TiNbMoSi6 [P2] (+1.5% (001) biaxial strain) was studied in DFT-r2SCAN, where its largest Ti–ligand distance in the first coordination shell equals 2.851 Å and its ε_⊥ (normal to the (001) plane) equals -0.588 %. Within AM05, a freestanding sheet of PbO (remark: without LO-TO splitting) is found to have a highest phonon wavenumber at q = 0 (without LO–TO splitting) of 470 cm-1. Within PET-OMat-S (machine-learned potential), ordered Zr0.25Ti0.75O2 [C222] is found to have a V/N of 12.4 A^3/atom. Within r²SCAN+rVV10, AgIn [P-6m2] (+3% (0001) biaxial strain) (remark: doubtful) is found to have a strain energy of 11.43 meV per atom. Within optB88-vdW, PbHfO2S [P4/mmm] (under 15 GPa) is found to have a calculated band gap E_g of 1.37 eV. ordered LiCl0.8Br0.2 [Immm] (under 7.5 GPa) was studied in DFT-PBEsol, where its largest Br–ligand distance in the first coordination shell equals 2.524 Å and its volume change equals -14.59 %. TiWO5 [Amm2] (-1.2% (001) biaxial strain) was studied in DFT-PBEsol, where its V/N equals 12.7 A^3/atom. Within DFT-PBE, Ag5PS4Cl2 [Amm2] is found to have an E_form of -0.31 eV atom⁻¹. Within DFT-PBEsol, ordered Zr0.5Ti0.5VCo2Si2 [Pm] (+1% (001) biaxial strain) is found to have a density of electronic states g(E) within roughly 0.4 eV on either side of the Fermi level of 0.827 states/eV per atom. Sr2ZrNbO6 [I4/m] was studied in DFT-PBE, where its E_form equals -3.06 eV atom⁻¹. Within Stillinger-Weber (force field), Cd2Hg3Se2Te3 [Imm2] (-3% biaxial strain in the (001) plane) is found to have a strain energy of 10.58 meV per atom and an average in-plane stress (tensile positive) of -1.774 GPa. InSbS3 [R3m] was studied in PBE+D3(BJ), where its calculated minimum direct band gap equals 0.831 eV. ordered Cd0.5Zn0.5S [F-43m] was studied in MACE-MPA-0 (machine-learned potential), where its V/N equals 23.1 A^3/atom. A freestanding sheet of Sn2Si4As3P3 was studied in HSE06@PBE, where its calculated band gap E_g equals 2.24 eV. Within HSE06@PBE, HfSnO4 [Cmmm] (-2.4% uniaxial strain along [100]) is found to have a calculated band gap E_g of 4.35 eV. As measured, NaCl (phase not stated) has a formation enthalpy of -411.2 kJ/mol (standard enthalpy). Within optB88-vdW, NaCl [P63/mmc] (remark: doubtful: it includes the strain energy of another functional's geometry) is found to have an E_form of -2.01 eV atom⁻¹.